We ran DFT (PBEsol) on FePtSi2 (space group P4/mmm) and found that its mean atomic volume is 12.5 Å³ per atom. We ran DFT (r2SCAN) on SrLaCu₂As₂ (space group P-3m1, trigonal) (keeping the SrLaPt₂As₂ lattice) and found that its mean nearest-neighbor separation is 2.746 Å and its mean bond length between the Cu site and its 3 nearest neighbours is 2.497 Å. We ran optPBE-vdW on Pt₃Al (space group Fm-3m, cubic) and found that its lowest zone-center optical phonon frequency (negative if imaginary) is 68.65 1/cm. When MgHgS₂ (space group R-3m, rhombohedral) (-0.5% (0001) biaxial strain) is calculated with DFT (PBEsol), the elastic strain energy is 0.262 meV per atom and the average of the two in-plane principal stresses (tension taken as positive) is -0.355 GPa.